DFT (PBEsol) run on Ta5Ge3 (space group I4/mcm, no. 140), +1.5% (001) biaxial strain finished: computed band-gap energy = 0.00 eV; vs expt.: unstrained Ta5Ge3 (α, I4/mcm): band gap = 0 eV (metallic, no gap)
SCAN run on FePd (space group Pm-3m, no. 221), under an applied pressure of 7.5 GPa finished: DOS near EF (about ±0.2 eV) = 0.968 states/eV per atom, spin polarization around the Fermi energy = -77.15 %, largest single-site spin moment (m_max) = 3.229 μB; vs expt.: FePd (CuAu (L1_0) type, ordered, P4/mmm) at ambient pressure: ordered moment = 2.9 μB (for Fe, extrapolated to 0 K, neutron diffraction and magnetization)
DFT (LDA) run on In2GaAlSbAs3 (space group Cm), -4.5% uniaxial strain along [100] finished: atomic volume = 25.8 Å³/atom
DFT (PBE) run on Cr2LiK3O8 (space group P-3m1, no. 164) (remark: doubtful: it includes the strain energy of another functional's geometry) finished: formation energy = -2.01 eV per atom